DFT results

According to LDA, the point defect Bi_Si in Co3Al3Si (R-3m) (substituted fraction x = 1/4) has a DOS near E_F (about ±0.4 eV) of 0.643 states/eV per atom and a maximum atom-resolved spin moment of 0.006 μ_B.
At the PBEsol level, the neutral point defect Vac_Mo in Mo3N2 (C2/c) (30-atom supercell) shows a DOS near E_F (about ±0.4 eV) of 0.574 states/eV per atom.
At the PBEsol level, the point defect Ni_Pd (5-fold site) in MgPd4Sn2 (R-3m) (substituted fraction x = 1/16) shows a DOS near E_F (about ±0.4 eV) of 0.486 states/eV per atom.
According to PBEsol, the neutral point defect Vac_Nb (site 4 of 7) in ordered Ta0.0625Nb0.9375 (Cmmm) (32-atom supercell) has a DOS near E_F (about ±0.4 eV) of 1.339 states/eV per atom.
According to HSE06, the point defect Ir_Pt in TiWCoPt (Pmmm) (substituted fraction x = 1/8) has a DOS near E_F (about ±0.4 eV) of 0.653 states/eV per atom.
At the PBEsol level, the point defect Mo_Ti in Ti3Ir2In3 (P-62m) (substituted fraction x = 1/9) shows a DOS near E_F (about ±0.4 eV) of 0.546 states/eV per atom.
According to r²SCAN+rVV10, the neutral point defect Ni_Si in HfNi4Si2 (P4_2/mnm) (28-atom supercell) has a DOS near E_F (about ±0.4 eV) of 0.730 states/eV per atom.
At the HSE06 level, the point defect Zn_Al (10-fold site) in ScV4Al8 (I4/mmm) (substituted fraction x = 1/16) shows a DOS near E_F (about ±0.4 eV) of 0.377 states/eV per atom.
At the r²SCAN+SOC level, La4PdAg3 (P4/mmm) shows a DOS near E_F (about ±0.4 eV) of 0.914 states/eV per atom.
At the PBEsol level, CoPtGe2 (P2_1/m) shows a DOS near E_F (about ±0.4 eV) of 0.330 states/eV per atom.
At the r²SCAN+D3(BJ)-ATM+SOC level, the point defect Na_Cu in Heusler TiCu2Al (substituted fraction x = 1/16) shows a DOS near E_F (about ±0.4 eV) of 0.422 states/eV per atom.
According to AM05, Au7AgIn2Sn2 (C2/m) has a DOS near E_F (about ±0.4 eV) of 0.368 states/eV per atom.
At the LDA level, the point defect Cu_Ge in Sc3CoGa3Ge2 (P31m) (substituted fraction x = 1/6) shows a DOS near E_F (about ±0.4 eV) of 0.366 states/eV per atom.
According to HSE06, the point defect As_Sn in SrIr2SnSb (P4/nmm) (dopant: As, 25%) has a DOS near E_F (about ±0.4 eV) of 0.404 states/eV per atom.
According to PBEsol, a neutral Ti-on-Hf antisite (next to 2 C and 4 N) in Hf3TiC2N2 (P4/mmm) (32-atom cell) has a DOS near E_F (about ±0.4 eV) of 0.287 states/eV per atom.
According to PBEsol, the neutral point defect La_i in Mg2La3Pt2AuIn (Amm2) (36-atom supercell) has a DOS near E_F (about ±0.4 eV) of 0.654 states/eV per atom.
At the optB88-vdW level, Mg3TiCo2Rh2 (P-4m2) shows a DOS near E_F (about ±0.4 eV) of 0.804 states/eV per atom.
According to PBEsol, the neutral point defect Sn_i in AgAuSn (F-43m) (24-atom supercell) has a DOS near E_F (about ±0.4 eV) of 0.337 states/eV per atom.
According to r²SCAN, the neutral point defect B_i in Zr2PdAu3 (P4mm) (24-atom supercell) has a DOS near E_F (about ±0.4 eV) of 0.407 states/eV per atom.
At the HSE06 level, Fe2Ir2Rh2Pt3 (Cm) (remark: not the ground state) shows a DOS near E_F (about ±0.4 eV) of 0.604 states/eV per atom, a spin polarisation near the Fermi level of -8.58 % and a maximum atom-resolved spin moment of 3.679 μ_B.
At the r²SCAN+SOC level, the point defect Ta_Nb in ZrNbAlC (P6_3mc) (substituted fraction x = 1/8) shows a DOS near E_F (about ±0.4 eV) of 0.335 states/eV per atom.
At the PBEsol level, the point defect Al_Zn (5-fold site) in Sr3Ag3Zn8 (C2/m) (substituted fraction x = 1/16) shows a DOS near E_F (about ±0.4 eV) of 0.452 states/eV per atom.
According to LDA, Mg2YSi2 (P4/mmm) has a DOS near E_F (about ±0.4 eV) of 0.344 states/eV per atom.
According to PBEsol, the neutral point defect Vac_Fe (site 4 of 4) in Fe15Co (Pm-3m) (32-atom supercell) has a DOS near E_F (about ±0.4 eV) of 0.990 states/eV per atom, a spin polarisation near the Fermi level of 21.83 %, a M_tot per cell of 66.75 μ_B and a maximum atom-resolved spin moment of 2.319 μ_B.
At the r²SCAN level, the neutral point defect Vac_Rh in Hf2Ti3Rh (R-3m) (24-atom supercell) shows a DOS near E_F (about ±0.4 eV) of 1.276 states/eV per atom.
At the r²SCAN+D3(BJ) level, the point defect As_Te (site 2 of 4) in Hf3ZrSe4Te4 (P3m1) (substituted fraction x = 1/12) shows a DOS near E_F (about ±0.4 eV) of 0.173 states/eV per atom.
At the r²SCAN level, the point defect N_S (site 1 of 2) in Y4SiSeS2 (P2/m) (dopant: N, 25%) shows a DOS near E_F (about ±0.4 eV) of 0.294 states/eV per atom.
According to HISS, Fe6Ga2B (P31m) has a DOS near E_F (about ±0.4 eV) of 0.197 states/eV per atom, a spin polarisation near the Fermi level of -25.96 % and a maximum atom-resolved spin moment of 3.020 μ_B.
At the PBEsol level, the point defect La_Ba in Ba2WInO6 (Fm-3m) (substituted fraction x = 1/8) (remark: doubtful: the average over energy may be far from the value at the Fermi level itself, and can even change the other way) shows a DOS near E_F (about ±0.4 eV) of 0.574 states/eV per atom.
According to r²SCAN+D3(BJ), the point defect Mg_Pt in sudovikovite (platinum diselenide) (dopant: Mg, 16.7%) has a DOS near E_F (about ±0.4 eV) of 0.293 states/eV per atom.
According to PBEsol, the point defect Te_Se (site 2 of 3) in Y6BiSe5 (C2/m) (substituted fraction x = 1/15) has a DOS near E_F (about ±0.4 eV) of 0.456 states/eV per atom.
At the revTPSS level, ZrV4Mo (F-43m) shows a DOS near E_F (about ±0.4 eV) of 1.312 states/eV per atom.